hybrid DFT (HSE06) predicts that the (11-20) Co2NiPd3 surface (space group P3m1, trigonal) (7.9 Å film) has a calculated band gap of 0.00 eV.
hybrid DFT (HSE06) predicts that the (110) surface of La2RhPdGe4 (space group Amm2) (4.6 Å film) has a calculated band gap of 0.00 eV.
r²SCAN+D3(BJ)-ATM predicts that Hf2Zr2Ta3NbSn4 (space group C2) has a calculated band gap of 0.00 eV.
hybrid DFT (HSE06) predicts that SnGeSi5C (space group I-4) has a calculated band gap of 1.05 eV.
rev-vdW-DF2 predicts that NbPt2SeS2Te3 (space group Cm) has a calculated band gap of 0.00 eV.
DFT (r2SCAN) predicts that the (100) Al2AuGaLa surface (space group Imm2, orthorhombic) (6.5 Å film) has a calculated band gap of 0.00 eV.
sX-LDA gives AsAuHLa (space group P3m1, trigonal) a calculated band gap of 0.63 eV.
DFT (PBEsol) predicts that the (001) surface of GaAl2PAs2 (space group Immm) (5.7 Å film) has a calculated band gap of 0.00 eV.
TPSSh predicts that Ru8Si9Ge3 (space group C2) (remark: doubtful: the cells may differ in a second way, such as a distortion that only some of them made, so their differences needn't come from the stated change) has a calculated band gap of 0.89 eV.
DFT (r2SCAN) gives the (100) surface of Ca4LaSe5 (space group I4/mmm) (8.3 Å film) a calculated band gap of 0.00 eV.
HSE12 predicts that an isolated sheet of S4SnTe (space group C2/m, monoclinic) (3 layers) has a calculated band gap of 1.50 eV.
hybrid DFT (HSE06) predicts that the (110) AlCuIrNb surface (space group F-43m, cubic) (6.5 Å film) has a calculated band gap of 0.00 eV.
r²SCAN+rVV10 gives the (010) AuInNiSn surface (space group C2/m, monoclinic) (10.3 Å film) a calculated band gap of 0.00 eV.
DFT (r2SCAN) predicts that a slab model of the (010) surface of lithium metaplumbate (Li2PbO3) (about 14 Å thick, with Zr for the outermost Pb) has a calculated band gap of 0.97 eV.
hybrid DFT (HSE06) gives the (001) F6GaY surface (space group Fm-3m, cubic) (4.1 Å film) a calculated band gap of 6.36 eV.
DFT (r2SCAN) gives the (101) Au3Mg5 surface (space group I4/mcm, tetragonal) (11.9 Å film) a calculated band gap of 0.00 eV.